Computed values

We ran collision-limit rate theory on ωB97M-V//ωB97X-D3(BJ) on the gas-phase conversion of NiCl2 to Ni(CH3CH2O)Cl via protonolysis by CH3CH2OH with release of HCl (remark: this method missed its lab check on rates; no saddle was found, and the real rate may be far lower) and found that its log10 of an upper limit on the reaction probability per collision at 100 °C in the high-pressure limit is -7.4, its log10 of an upper limit on the reaction probability per collision at 200 °C in the high-pressure limit is -5.8, its log10 of an upper limit on the reaction probability per collision at 300 °C in the high-pressure limit is -4.8 and its log10 of an upper limit on the reaction probability per collision at 400 °C in the high-pressure limit is -4.1.